Computed values

PBEsol+DMFT run on V8W (I4/mmm, No. 139) finished: highest long-lived on-site d-electron moment in the paramagnetic (PM) phase = 0.317 μ_B, largest equal-time local magnetic moment of any d shell = 1.919 μ_B, quasiparticle mass renormalization = 1.307